binary-encounter-Bethe (BEB) theory on Hartree-Fock orbitals with an ωB97M-V threshold run on gaseous GaMe(SMe), name: (methanethiolato)(methyl)gallium (remark: not checked against measurements) finished: electron-impact ionization rate constant (Maxwellian EEDF, T_e = 2 eV) = 7.8e-16 m³/s, electron-impact ionization rate constant (Maxwellian EEDF, T_e = 3 eV) = 4.6e-15 m³/s, electron-impact ionization rate constant (Maxwellian EEDF, T_e = 5 eV) = 2.4e-14 m³/s, electron-impact ionization rate constant (Maxwellian EEDF, T_e = 10 eV) = 1e-13 m³/s